First-principles data

- NiPtS2 (R3m, rhombohedral): DFT-LDA density of states within about 0.4 eV of the Fermi level 0.567 states/eV per atom
- WNbSe3Te (P3m1, trigonal): optB86b-vdW (remark: doubtful) density of states within about 0.4 eV of the Fermi level 0.467 states/eV per atom
- alpha-tin, Ga_Sn, sublattice concentration 1/32: DFT (PBE) density of states within about 0.4 eV of the Fermi level 0.131 states/eV per atom
- Ni3CoSi8 (Pmmm, orthorhombic), Cu_Ni (site 2 of 2), sublattice concentration 1/6: LAK density of states within about 0.4 eV of the Fermi level 0.219 states/eV per atom
- MoW6Ta (P2/m, monoclinic), neutral Mo_Ta, 32 atoms per supercell: DFT-LDA density of states within about 0.4 eV of the Fermi level 0.458 states/eV per atom
- orthorhombic ruthenium diboride: rev-vdW-DF2 density of states within about 0.4 eV of the Fermi level 0.254 states/eV per atom
- W (Im-3m), Nb substituting for W, 12.5% Nb: DFT (PBE) (remark: doubtful: the k-mesh, or the interpolation on it, may be too coarse) density of states within about 0.4 eV of the Fermi level 0.437 states/eV per atom
- Si4Ge3C (P-43m), neutral C interstitial, 32-atom cell: GFN1-xTB (tight binding) density of states within about 0.4 eV of the Fermi level 0.318 states/eV per atom
- SrCuNiAs2 (I-4m2): DFT (PBEsol) density of states within about 0.4 eV of the Fermi level 0.405 states/eV per atom
- AlGaTi2 (Cmmm, orthorhombic), neutral V_Ga, 32 atoms per supercell: DFT (r2SCAN) density of states within about 0.4 eV of the Fermi level 0.784 states/eV per atom
- NbSSe, sheet: DFT (PBE) density of states within about 0.4 eV of the Fermi level 0.567 states/eV per atom
- alpha-zirconium, neutral V_Zr, 36 atoms per supercell: TPSS density of states within about 0.4 eV of the Fermi level 1.126 states/eV per atom
- Nb2TiCN2 (Imm2, orthorhombic), Hf_Nb (site 1 of 2), doped with 25% hafnium: DFT (PBEsol) density of states within about 0.4 eV of the Fermi level 0.375 states/eV per atom
- Ge2InSbTe5 (P3m1, trigonal), Bi_Te (site 2 of 5), doped with 5% bismuth: rev-vdW-DF2 density of states within about 0.4 eV of the Fermi level 0.346 states/eV per atom
- Al2IrLi (Fm-3m, cubic): rSCAN density of states within about 0.4 eV of the Fermi level 0.363 states/eV per atom
- Cu2SSe (P3m1), Sb substituting for Se (site 3 of 3), 11.1% Sb: DFT-LDA density of states within about 0.4 eV of the Fermi level 0.351 states/eV per atom
- B1 zirconium nitride: AM05 density of states within about 0.4 eV of the Fermi level 0.313 states/eV per atom
- Hf2S2SeTe (Pm, monoclinic), neutral V_Te, 24 atoms per supercell: rev-vdW-DF2 density of states within about 0.4 eV of the Fermi level 0.370 states/eV per atom
- chromium disilicide (I4/mmm, tetragonal): DFT (r2SCAN) density of states within about 0.4 eV of the Fermi level 0.106 states/eV per atom
- Ba3TaTi2O9 (P4/mmm), neutral O vacancy (site 2 of 4), 30-atom cell: DFT (PBE) density of states within about 0.4 eV of the Fermi level 0.327 states/eV per atom
- NbZrHf4N6 (P3m1, trigonal), neutral V_Hf (site 4 of 4), 36 atoms per supercell: DFT (r2SCAN) density of states within about 0.4 eV of the Fermi level 0.239 states/eV per atom
- dititanium carbide (I4_1/amd, tetragonal), P_C, sublattice concentration 1/8: DFT (PBE) density of states within about 0.4 eV of the Fermi level 0.601 states/eV per atom
- Ti3NbSi2Ge2 (Pmmm, orthorhombic), Al_Ge, doped with 12.5% aluminum: DFT (PBEsol) density of states within about 0.4 eV of the Fermi level 0.618 states/eV per atom
- AlCoZr6Sb (P-62m, hexagonal): DFT (r2SCAN) density of states within about 0.4 eV of the Fermi level 0.832 states/eV per atom
- rock salt hafnium nitride (Fm-3m, cubic): rev-vdW-DF2 density of states within about 0.4 eV of the Fermi level 0.304 states/eV per atom
- MoWSi4 (P4/mmm, tetragonal), neutral Si_Mo, 24 atoms per supercell: optB88-vdW density of states within about 0.4 eV of the Fermi level 0.290 states/eV per atom
- SnCuMg (F-43m, cubic): DFT (PBEsol) density of states within about 0.4 eV of the Fermi level 0.343 states/eV per atom
- Zr3HfCN3 (Amm2, orthorhombic), Bi_Hf, sublattice concentration 1/4: DFT (r2SCAN) density of states within about 0.4 eV of the Fermi level 0.266 states/eV per atom
- hcp Zn (P63/mmc), neutral O interstitial, 36-atom cell: DFT (PBE) density of states within about 0.4 eV of the Fermi level 0.212 states/eV per atom
- Fe3Ni2 (P4/mmm): optB88-vdW density of states within about 0.4 eV of the Fermi level 0.814 states/eV per atom, spin polarisation near the Fermi level -35.85 %, largest spin moment on one atom 2.654 μB; vs expt.: Fe0.6Ni0.4 (alloy, Fm-3m): ordered moment = 2.44 μB (polycrystal, for Fe, 298 K, disordered, neutron scattering)
- PdPtGeSi (Pmc2_1, orthorhombic), neutral Pt_i, 32 atoms per supercell: r²SCAN+SOC density of states within about 0.4 eV of the Fermi level 0.259 states/eV per atom
- CoFeB (Ima2, orthorhombic): RPBE density of states within about 0.4 eV of the Fermi level 0.778 states/eV per atom, spin polarisation near the Fermi level -32.31 %, largest spin moment on one atom 2.038 μB